Computed values

| formula | symmetry | system | theory | spread of the adsorption energy of Cl over BEEF-vdW's ensemble [eV] | spread of the adsorption energy of OH over BEEF-vdW's ensemble [eV] | spread of the adsorption energy of Cl less that of OH over BEEF-vdW's ensemble [eV] |
|---|---|---|---|---|---|---|
| trigonal Ti5Si2N8 | P-3m1, No. 164 | (0001) facet, slab: large | the study of adsorption in BEEF-vdW (on RPBE's structures) | 0.40 | 0.43 | 0.06 |
| tetragonal AlZn2 | I4/mmm, No. 139 | (109) facet, slab: large | the study of adsorption in BEEF-vdW (on RPBE's structures) | 0.20 | 0.31 | 0.21 |
| rhombohedral Be3Ni4Si | R-3m, No. 166 | (11-20) facet, slab: large | the study of adsorption in BEEF-vdW (on RPBE's structures) | 0.16 | 0.30 | 0.22 |